hafnium mononitride, (11-20) thin film, ca. 8 Å thick by HSE06 => calculated band gap Eg 0.0 eV
Mg5Au6Ga [C2/m], neutral Au vacancy (next to 6 Au, 2 Ga and 6 Mg), 24-atom cell by HSE06 (remark: doubtful) => near-Fermi-level density of states (DOS, window half-width ≈ 0.4 eV) 0.267 states/eV per atom
ZrCo5 [F-43m], neutral antisite Co on the Zr sublattice, 24-atom supercell, Co-rich conditions by MACE-MPA-0 (machine-learned potential) => formation enthalpy 1.5 eV
Y3IrNi2Al3(10-10) [P-62m], 18.1 Å thick film by HSE06 => calculated band gap Eg 0.0 eV
La2AsSb, (110) thin film, approximately 9 Å thick, {100} in cubic notation, with scandium replacing the outermost lanthanum by r2SCAN => work function 4.6 eV
corundum-type indium(III) oxide [R-3c], Li incorporated on the In sublattice, 25% Li doping by r2SCAN => cell length a 5.465 Å, lattice parameter c 14.35 Å, avg. dopant–NN distance (6 neighbors) 2.206 Å, relative change in volume per atom -2.989 %
calcite-type ferric borate, Zn incorporated on the Fe sublattice, site fraction 1/8 by DD-RSH-CAM => calculated largest energy gap near the Fermi level 4.292 eV, calculated energy of the lowest unoccupied state relative to the highest occupied state 0.000 eV, net magnetic moment of the simulation cell (spin only) 4 Bohr magnetons, maximum local spin moment 4.430 Bohr magnetons
KCaBr3 [R-3], (0001) surface, 14.3 Å film by TM => calculated band gap Eg 4.5 eV
TaCo2B4(010) [Immm], 7.8 Å thick film by PBEsol => E_surf 3.8 J m-2
TiRu2NiAlSi [I4mm] by r2SCAN => ΔEf -0.7 eV per atom
AuCrTe2(11-20) [R-3m], 5.9 Å thick film by r2SCAN => work function 5.1 eV
MgGaAlO4 [C2/m], neutral Ga vacancy, 42-atom host supercell by PBEsol => net magnetic moment of the simulation cell (spin only) 3 Bohr magnetons, maximum local spin moment 0.435 Bohr magnetons
MgPb2SSe2(010) [Imm2], 5.9 Å thick film by PBEsol => calculated band gap Eg 1.1 eV
VCu2(11-20) [P6/mmm], 8.3 Å thick film by HSE06 (remark: doubtful: it includes the strain energy of another functional's geometry) => E_surf 2.3 J m-2
MgLu2Ge2(100) [P4/mbm], 14.1 Å thick film by optB88-vdW => near-Fermi-level density of states (DOS, window half-width ≈ 0.2 eV) 0.357 states/eV per atom
Ba3In2As4 [C2/m] by LDA => near-Fermi-level density of states (DOS, window half-width ≈ 0.4 eV) 0.110 states/eV per atom